Computed values

With r2SCAN, we obtain for Co₅RhTi₄Zr₂ (No. 139) (remark: doubtful: it includes the strain energy of another functional's geometry) an energy of mixing from Ti2ZrCo3 and Ti2ZrRh3 in the P4/mmm structure of 10.14 meV/atom.